* MgSn2O3 (P2_1/m, No. 11): PBE lattice constant a 6.467 Å, lattice constant b 3.981 Å, lattice constant c 8.884 Å
* Nb2VSn (Ama2, No. 40): PBE lattice constant a 5.193 Å, lattice constant b 7.332 Å, lattice constant c 7.456 Å, density 8.316 g/cm³, mean distance to the nearest neighbour 2.647 Å, shortest distance between two atoms 2.552 Å
* LaSi2TaO8 (I-4m2, No. 119): PBE lattice constant a 6.932 Å, lattice constant c 6.031 Å
* Al3P2As (Imm2, No. 44), cadmium replacing aluminum (next to 2 As and 2 P), 1/15 substitution: PBEsol lattice constant a 3.906 Å, lattice constant b 11.80 Å, lattice constant c 5.592 Å, mean distance from the doped site to its 4 nearest neighbours 2.549 Å, change in volume per atom 1.129 %